[r2SCAN+rVV10] (0001) surface of α-quartz SiO2 at 9.7 F nm⁻², after substitution of 2.8 O nm⁻² by 2 F apiece, in-plane supercell area: 1.44 nm2 (remark: from a provisional projection): mean ICOHP of the intact back bonds to O before the modification (surface Si bonded to 1 F of the added atoms) = -9.15 eV, mean ICOHP of the intact back bonds to O after the modification (surface Si bonded to 1 F of the added atoms) = -9.29 eV
[r2SCAN+rVV10] clean rutile GeO2(110) surface after O → 2 Cl exchange at 0.9 O sites per nm², in-plane supercell area: 1.07 nm2 (remark: from a provisional projection; sensitive to the slab's thickness): mean ICOHP of the intact back bonds to O before the modification (surface Ge bonded to 1 Cl of the added atoms) = -5.55 eV, mean ICOHP of the intact back bonds to O after the modification (surface Ge bonded to 1 Cl of the added atoms) = -5.54 eV
[r2SCAN+rVV10] hydroxylated α-Al2O3(1-102), with 4.1 terminal OH and 4.1 bridging OH per nm², after replacing 8.2 OH per nm² by F, 1.22 nm² cell (remark: a rebuilt layer, which a real surface needn't reach; from a provisional projection; the starting surface has a lower form): mean ICOHP of the intact back bonds to O before the modification (lifted surface Al bonded to 3 F of the added atoms) = -4.45 eV, mean ICOHP of the intact back bonds to O after the modification (lifted surface Al bonded to 3 F of the added atoms) = -6.30 eV
[r2SCAN+rVV10] rearranged model of OH-containing a-Ta2O5 with HCl adsorbed at an areal density of 1.6 nm⁻², in-plane supercell area: 1.27 nm2 (remark: from a provisional projection; one patch of a glass that a learned potential made; the starting surface has a lower form): mean ICOHP of the intact back bonds to O before the modification (surface Ta bonded to 1 Cl of the added atoms) = -6.40 eV, mean ICOHP of the intact back bonds to O after the modification (surface Ta bonded to 1 Cl of the added atoms) = -6.09 eV
[r2SCAN+rVV10] initially clean anatase TiO2(001) after adsorption of 1.6 HBr/nm², in-plane supercell area: 1.28 nm2 (remark: a rebuilt layer, which a real surface needn't reach; from a provisional projection; the starting surface has a lower form): mean ICOHP of the intact back bonds to O before the modification (surface Ti bonded to 1 Br of the added atoms) = -4.26 eV, mean ICOHP of the intact back bonds to O after the modification (surface Ti bonded to 1 Br of the added atoms) = -5.27 eV